Simulation summary

Calculations on MoOBr adsorbed on Mo(111) with rev-vdW-DF2 yield a d_min(Mo_ads-Mo_surf) of 2.53 angstrom, a shortest interfacial Br–Mo bond, adsorbate Br to surface Mo of 2.63 angstrom, a shortest interfacial O–Mo bond, adsorbate O to surface Mo of 2.06 angstrom, a Mo–Br bond distance in the adsorbate of 2.57 angstrom and a Mo–O bond distance in the adsorbate of 1.96 angstrom.